Computed values

DFT (PBEsol) predicts that BaO6PbSn2 [Pmm2] has a CBM effective mass of 0.21 m_e.
DFT-LDA predicts that CoSiV [F-43m] has a CBM effective mass of 0.33 m_e.
DFT-LDA predicts that a two-dimensional crystal of MoS3SeW [Cm] (2 ML) has a CBM effective mass of 0.80 m_e.
DFT-LDA predicts that Sc3AlInN5 [Imm2] (remark: doubtful) has a CBM effective mass of 0.39 m_e.